Simulation summary

Formula & Space group & Functional & Result \\
\hline
BaCd2Tl2 & I4/mmm & r2SCAN meta-GGA & crystallographic density Dx 8.46 g/cm³; ΔE vs. competing phases 6 meV atom⁻¹; cohesive energy per atom 2.01 eV per atom; electronic DOS g(EF) 0.39 per eV per atom \\
ScAgSn & F-43m & r2SCAN meta-GGA & crystallographic density Dx 6.63 g/cm³; cohesive energy per atom 3.86 eV per atom; electronic DOS g(EF) 0.12 per eV per atom \\